We ran PET-MAD (a learned potential, grain ang: 16, relaxed ang: 11) on the Ru (101̄4) GB (configuration 2) with a vacancy at its compressed site and found that its segregation energy normalised per defect is -1.68 eV, its γGB is 1.899 J/m² and its excess volume per unit area is 0.284 Å. When the B-on-Si substitution with 7 Ti and 1 Si neighbours in the film of the a-Ti₀.₅₀Si₀.₅₀-on-Si contact (site 8, sample 1) is calculated with r2SCAN (VASP, relaxed), the bulk-to-site segregation energy is -0.57 eV, the change in n-type Schottky barrier height is 0.056 eV and the V_doped − V_undoped is -6.39 Å^3.